At the DFT-r2SCAN level, WSc$_2$N$_4$ (#11) shows an enthalpy of formation of -1.4 eV/atom.
According to DFT-r2SCAN, MnGeTe$_3$ (#148) has an enthalpy of formation of -0.3 eV/atom.
At the r2SCAN+rVV10 level, ZrNbTe5 (Cmcm) (no spin) shows an enthalpy of formation of -0.7 eV/atom.
At the DFT-r2SCAN level, MoY$_2$N$_3$ (#62) shows an enthalpy of formation of -1.4 eV/atom.
At the r2SCAN+rVV10 level, Ag2InSbO6 (P1) shows an enthalpy of formation of -1.0 eV/atom.
At the r2SCAN+rVV10 level, VRuYO$_6$ (#2) shows an enthalpy of formation of -2.6 eV/atom.
According to DFT-r2SCAN, MgLa$_2$GeO$_6$ (#43) has an enthalpy of formation of -3.1 eV/atom.
At the r2SCANh level, SnNiO$_3$ (#148) shows an enthalpy of formation of -1.7 eV/atom.
According to r2SCAN+rVV10, NaCdAs (P63mc) has an enthalpy of formation of -0.5 eV/atom.
According to r2SCAN+U, Ni2Rh2O5 (P1) has an enthalpy of formation of -1.1 eV/atom.
According to r2SCAN+rVV10, Ni$_2$Sb$_2$Te$_5$ (#164) has an enthalpy of formation of -0.2 eV/atom.
According to r2SCAN+U, CrAuF$_3$ (#12) has an enthalpy of formation of -2.2 eV/atom.
According to r2SCAN+U, TiTaO3 (C2) has an enthalpy of formation of -2.8 eV/atom.
At the DFT-r2SCAN level, Sc$_2$Sr$_3$P$_4$ (#15) shows an enthalpy of formation of -1.4 eV/atom.
According to DFT-r2SCAN, WRhYO$_6$ (#163) has an enthalpy of formation of -2.2 eV/atom.
According to DFT-r2SCAN, Zr$_3$BN$_5$ (#10) has an enthalpy of formation of -1.6 eV/atom.
According to DFT-r2SCAN, Al$_2$Ge (#63) (no spin) has an enthalpy of formation of 0.0 eV/atom.
At the r2SCAN+U level, FeSrSi$_2$O$_6$ (#2) shows an enthalpy of formation of -2.9 eV/atom.
At the r2SCAN+rVV10 level, HfCo2Bi (P3) shows an enthalpy of formation of -0.2 eV/atom.
At the r2SCAN+U+rVV10 level, TiPtSF$_6$ (#20) shows an enthalpy of formation of -2.5 eV/atom.
According to DFT-r2SCAN, Fe$_3$Mn$_4$CaO$_{12}$ (#204) has an enthalpy of formation of -2.0 eV/atom.
According to DFT-r2SCAN, MoScO$_2$ (#2) has an enthalpy of formation of -2.7 eV/atom.
At the r2SCAN+U+rVV10 level, MnFeO$_3$H (#36) shows an enthalpy of formation of -1.6 eV/atom.
At the DFT-r2SCAN level, B22C7 (P1) shows an enthalpy of formation of -0.1 eV/atom.